DFT results

When RuCo (Pmma, #51) is calculated with LAK, the calculated band gap is 0.00 eV.

When Ti3FeRh2 (P4/mmm, #123) is calculated with r2SCAN, the reflectance at 589 nm is 52.86 %, the extinction coefficient at 589 nm is 3.023 and the refractive index at 193 nm is 0.812.

When Al6N2P3As (P3m1, #156) is calculated with r2SCAN, the volume is 17.2 Å³ per atom.

When Lu2Zr2S7 (Fd-3m) is calculated with r2SCAN, the Poisson's ratio (Hill average) is 0.347, the longitudinal speed of sound in a polycrystal is 4.997 km/s, the transverse speed of sound in a polycrystal is 2.418 km/s and the elastic Debye temperature is 284.5 K.

We ran PBEsol on Na2Hg2CaBi2 (R-3m, #166) ((0001)-plane biaxial strain: +1%) and found that its volume is 29.7 Å³ per atom.

We ran optB88-vdW on Co2Ni2Cu3 (Imm2, #44) (at p = 4 GPa) and found that its magnetic moment is 0.57 μB per atom.

We ran SevenNet-l3i5 (machine-learned potential) on Rb3CoH6 (Fm-3m, #225) ((111)-plane biaxial strain: +2.4%) and found that its volume is 16.9 Å³ per atom.

When Ba3NaTa4Ir4 (I4mm, #107) is calculated with PBEsol, the volume is 25.5 Å³ per atom.

We ran r2SCAN on Bi2TeO6 (Cmce, #64) (at p = 3 GPa) and found that its electron effective mass is 0.49 electron masses.

When NbWPtCu (Pmm2, #25) (at p = 4 GPa) is calculated with r2SCAN, the lattice constant a is 2.717 Å, the lattice constant b is 4.456 Å, the lattice constant c is 4.893 Å, the density is 15.01 g/cm³, the mean distance to the nearest neighbour is 2.713 Å and the shortest distance from Cu to its first shell of neighbours is 2.709 Å.

When Nb3Cr3C2N4 (P3m1, #156) is calculated with PBEsol, the density of states within about 0.4 eV of the Fermi level is 0.590 states/eV per atom, the spin polarisation near the Fermi level is 27.66 % and the largest spin moment on one atom is 2.293 μB.

When Ag2ZnF4 (I4/mmm, #139) is calculated with HSE06, the calculated band gap is 2.99 eV.